Computed values

hexagonal VMo2N3 in #187 by SevenNet-0 (machine-learned potential) => average volume per atom 9.8 Å3/atom
hexagonal CdTe in #194 by DFT-PBE => formation energy from the elements -0.25 eV atom⁻¹ [expt.: CdTe (F-43m): formation enthalpy = -99.6 kJ/mol (298 K)]